DFT results

| formula | symmetry | method | lowest optical phonon at the zone centre (negative if imaginary) [cm⁻¹] |
|---|---|---|---|
| Ru2Pt4CoCu | C222 | MACE-MPA-0 (machine-learned potential) | 71.15 |